Simulation summary

According to transition-state theory on ωB97M-V//r2SCAN+rVV10, the reaction N-H* + Ru(EtCp)(dmpd) → N-Ru(EtCp)* + Hdmpd (Ru(EtCp)(dmpd) = (2,4-dimethylpentadienyl)(ethylcyclopentadienyl)ruthenium) on amorphous Si3N4 with 4.3 NH2 and 4.3 NH per nm² (1.16 nm² cell, gas at 10 Pa) (remark: not checked against measurements; its edge-sharing tetrahedra may be unusually reactive; one patch of a glass that a learned potential made; the slab has a lower form) has an Arrhenius-form activation energy for release of the gaseous product from the surface at 250 °C of 1.67 eV and a log10 of the desorption rate constant of the gaseous product in s⁻¹ at 250 °C of 4.0. According to transition-state theory on optB88-vdW//r2SCAN+rVV10, the reaction O-H* + CoCp2 → O-Co(C5H5)* + CpH (CoCp2 = bis(cyclopentadienyl)cobalt) at a full inhibitor layer of bis(dimethylamino)dimethylsilane (bound by SiMe2(NMe2)2 + H* → SiC4H12N* + C2H7N; 2.1 per nm²), less one molecule per cell, on amorphous SiO2 with 4.1 OH per nm² (1.45 nm² cell, gas at 10 Pa) (remark: not checked against measurements; one patch of a glass that a learned potential made; the reference layer relaxed to a lower form; the slab has a lower form; with estimated vibrations) has an Arrhenius-form activation energy for release of the gaseous product from the surface at 250 °C of 1.00 eV and a log10 of the desorption rate constant of the gaseous product in s⁻¹ at 250 °C of 9.0.